First-principles data

compound	space group	case	method	conduction band minimum below the vacuum level [eV]
triclinic BaCuO2(O2)	P-1	(001) face, top layer O, then BaO, from the bulk band edges	DFT (r2SCAN)	3.78
cubic dicesium hexachloroiridate (Cs2IrCl6)	Fm-3m	(331) face, top layer 2 Cl, then CsCl, from the bulk band edges	hybrid DFT (HSE06)	5.82
monoclinic MgFeSi2O6	C2/c	(001) face, top layer O, then O, O and Si, from the bulk band edges	r2SCAN+U	2.21
CeSc3(BO3)4	R32	(10-11) surface, ending in O over O and B, from the bulk band edges	hybrid DFT (HSE06)	1.62
gamma-tritin tetranitride	-	(100) face, top layer half a plane of Sn, then 2 N, from the bulk band edges	hybrid DFT (HSE06)	4.47
Ba2MgHfSe5	Cmc21	(100) surface, ending in Ba2MgHfSe5 over Ba2MgHfSe5, from the bulk band edges	hybrid DFT (HSE06)	3.56
BaLa2ZnO5	I4/mcm	(112) surface, ending in half a plane of Zn2O2 over O, from the bulk band edges	DFT (r2SCAN)	1.26
monoclinic rubidium chlorochromate (RbCrO3Cl)	P21/c	(001) face, top layer O, then RbCrCl, from the bulk band edges	DFT (r2SCAN)	4.56
Ruddlesden-Popper Sr3Fe2O6	-	(103) face, top layer Sr, then 2 O, from the bulk band edges	r2SCAN+U	1.10
YScO3	P63/mmc	(10-11) surface, ending in half a plane of Y over 2 O, from the bulk band edges	DFT (r2SCAN)	1.12
tetragonal Ag2InGaSe4	I-4	(110) face, top layer AgGaSe2, then Se, from the bulk band edges	r2SCAN+rVV10	5.08
trigonal ordered CdTe0.5Se0.5	P3m1	(10-10) face, top layer CdSe, then CdTe, from the bulk band edges	r2SCAN+rVV10	4.88